Computed values

Task: estimate the linear response in PBEsol result for the barium strontium aluminum silicide BaSrAl2Si2 [Pmm2].
Answer: total EPC strength 0.83

Q: What does PET-OMAD, anharmonic (SCPH), at 300 K (on a structure that the potential relaxed and DFT didn't) give for Rb2NaBiCl6 [R-3] (temperature: 300)?
A: The MLIP-based SCPH volume V at T = 300 K is 31.49 Å³/atom.

Task: estimate the DFT-PBEsol result for the Rh-Cu-Be compound RhCuBe2 [Fm-3m].
Answer: formation enthalpy -0.43 eV/atom

Task: estimate the DFT-HSE06 result for the strontium cadmium chloride SrCd2Cl6 [P-31m].
Answer: theoretical band gap 5.31 eV

Task: estimate the DFT-HSE06 result for NiAs-type manganese selenide.
Answer: theoretical band gap 2.11 eV
When MnSe (NaCl type, Fm-3m) is measured, the band gap is 2.5 eV.

Task: estimate the DFT-HSE06 result for potassium cyanide [R3m].
Answer: formation enthalpy -0.23 eV/atom
When KCN (I, Fm-3m) is measured, the formation enthalpy is -113.47 kJ/mol (298.15 K, solution calorimetry).

Task: estimate the r2SCAN+rVV10, averaged at 300 K result for the barium tin sulfide Ba3SnS4 [R3m].
Answer: average effective mass of holes 0.44 m0

Task: estimate the DFT-r2SCAN result for Hf4O24P6Sr [R-3].
Answer: volume per atom 14.5 Å³/atom

Q: What does PBEsol with the coupling to phonons give for Ra4Hg [I4/m]?
A: The electronic heat capacity coefficient γ_el is 24.77 mJ/(mol K²).

Task: estimate the r2SCAN, of the electrons alone, at long wavelengths result for BaINaO [P4/nmm].
Answer: Δn 0.008 and optical index n 2.048

Task: estimate the DFT-r2SCAN result for AsCdLaO [P4/nmm].
Answer: volume per atom 20.8 Å³/atom

Task: estimate the DFT-HSE06 result for the scandium titanium tantalum oxide Sc3Ti4Ta3O20 [Cmmm].
Answer: theoretical band gap 3.83 eV

Q: What does PBEsol with the coupling to phonons give for the Rh-Tl-Sn compound Rh3TlSn2 [P6/mmm]?
A: The electronic heat capacity coefficient γ_el is 8.29 mJ/(mol K²).

Task: estimate the r2SCAN+rVV10 result for AsBa4BiO [I4mm].
Answer: theoretical band gap 0.87 eV

Q: What does DFT-r2SCAN give for Cd2IP [Pmc2_1]?
A: The volume per atom is 31.9 Å³/atom.

Task: estimate the DFT-r2SCAN result for Cr2AlB2 [Cmmm].
Answer: largest atom-resolved magnetic moment 0.76 Bohr magnetons, J_s 0.00 T, spin polarization ratio at the Fermi energy (absolute value) 0.0 % and energetic preference for ferromagnetism over the lowest-lying alternative ordering -5 meV per magnetic atom

Task: estimate the DFT-PBE result for the Ta-Pt-Cu compound TaPt2Cu [Pmmn].
Answer: magnetic moment 0.00 μB per atom

Q: What does r2SCAN+rVV10 give for ClITl [I4/mmm]?
A: The magnetic moment is 0.00 μB per atom.

Task: estimate the r2SCAN+rVV10 result for TlSbTe2 [R-3m].
Answer: formation enthalpy -0.25 eV/atom

Task: estimate the DFT-HSE06 result for InSi2SCl [P3m1].
Answer: theoretical band gap 2.22 eV

Q: What does phonons alone in r2SCAN, at 300 K give for the lithium palladium hydride LiPd4H4 [I4/m]?
A: The electron MFP at 300 K from r²SCAN is 5.6 nm.

Task: estimate the DFT-PBEsol result for sodium carbonate [Cc].
Answer: formation enthalpy -1.78 eV/atom
In the lab, Na2CO3 (C2/m) shows a formation enthalpy of -1130.7 kJ/mol (298.15 K).

Task: estimate the DFT-r2SCAN result for the Li-V-Os compound Li2V5Os [P-4m2].
Answer: formation enthalpy 0.26 eV/atom

Q: What does DFT-r2SCAN give for the barium mercury silicide BaHgSi [P6_3/mmc]?
A: The formation enthalpy is -0.49 eV/atom.